Simulation summary

Q: What does r2SCAN give for V₂RuRh in Amm2?
A: The states at the Fermi level per eV per atom of its element (V 3d) is 0.74, the states at the Fermi level per eV per atom of its element (Ru 4d) is 0.38 and the states at the Fermi level per eV per atom of its element (Rh 4d) is 0.24.

Q: What does r2SCAN+U give for RbCrUO₆ in P2₁/c?
A: The elastic constant (C11) is 36.1 GPa, the elastic constant (C12) is 27.2 GPa, the elastic constant (C13) is 21.7 GPa, the elastic constant (C22) is 109 GPa, the elastic constant (C23) is 44.5 GPa and the elastic constant (C33) is 99.0 GPa.

Q: What does r2SCAN give for MgIn2S4 in Pnma?
A: The mean Bader charge (Mg) is 1.71 e, the mean Bader charge (In) is 1.40 e and the mean Bader charge (S) is -1.13 e.

Q: What does r2SCAN shifted to the HSE06 gap with spin–orbit coupling give for BaAcNpN₄ in I4mm?
A: The calculated onset above band gap is 0.13 eV, the onset of direct absorption at 10 per μm is 1.72 eV, the direct absorption at 589 nm is 13 per μm and the efficiency of an ideal solar cell 0.5 μm thick by direct absorption is 28.1 %.

Q: What does r2SCAN+U+rVV10 give for Mn₂GeCl₆ in C2/m?
A: The mean Bader charge (Mn) is 1.45 e, the mean Bader charge (Ge) is 1.21 e and the mean Bader charge (Cl) is -0.69 e.

Task: estimate the r2SCAN result for Sr₂Pd₃PtZn₄ in P4̄m2.
Answer: volume 20 Å³ per atom

Q: What does r2SCAN give for Ta₂FeCo₉ in P4/mmm?
A: The states at the Fermi level is 0.46 per eV per atom.

Q: What does r2SCAN give for PdAsS in P2₁3?
A: The plasma frequency is 2.89 eV, the rms Fermi velocity is 3.24 ×10⁵ m/s and the resistivity times mean free path is 21.7 ×10⁻¹⁶ Ω m².

Q: What does r2SCAN+rVV10 give for GaGeBr3 in Cmcm?
A: The energy above hull is 199 meV/atom, the cohesive energy is 2.84 eV/atom and the density is 4.55 g/cm³.

Task: estimate the r2SCAN+rVV10 result for C7H6AgN5 in P21/c.
Answer: hole density of states mass 15 m_e, effective density of valence states at 300 K 1.4e+21 per cm³ and distance to the next valence band 0.00 eV

Task: estimate the r2SCAN result for Cr₃RhN in Pm3̄m.
Answer: electrons per atom (filled shells, Cr 3d) 4.8, band centre from the Fermi level (filled shells, Cr 3d) -2.35 eV, electrons per atom (filled shells, Rh 4d) 8.4, band centre from the Fermi level (filled shells, Rh 4d) -2.41 eV, electrons per atom (filled shells, N 2p) 4.2 and band centre from the Fermi level (filled shells, N 2p) -6.04 eV

Q: What does r2SCAN shifted to the HSE06 gap give for Ba₂HfP₂N₆ in R3̄m?
A: The refractive index at long wavelengths is 2.29, the electronic permittivity is 5.25, the refractive index at 589 nm is 2.38, the birefringence at long wavelengths is 0.275, the birefringence at 589 nm is 0.320 and the onset of direct absorption at 1 per μm is 3.87 eV.